{"formula": "SrZn2As2", "sg": "I4/mmm", "xc": "r2SCAN", "volume [Å³ per atom]": 21.7}
{"formula": "IrB", "sg": "Pm-3m", "xc": "PBE", "theoretical band gap [eV]": 0.00}